Formula, Space group, Theory, Result
"Fm-3m NaF(100)/F-43m BP(110), fit 2", -, r2SCAN+rVV10 with HSE06 band edges, valence band step from BP to NaF -2.48 eV; conduction band step from BP to NaF 4.40 eV
F-43m AlAs(111)A deposited on P6_3/mmc InSe(0001), -, r2SCAN+rVV10, work of separation (WoS) 0.418 J m⁻²; shortest nearest-neighbour distance across the interface 2.83 Å; interfacial dipole 0.444 eV
AlBeCuSi2S7, P3_1, DFT (r2SCAN), cell volume per atom 21 Å3/atom
Y3TaO7 (yttrium tantalum oxide), C222_1, DD-RSH-CAM with spin-orbit coupling, offset of the lowest direct gap above the band gap calculated with DD-RSH-CAM 0.22 eV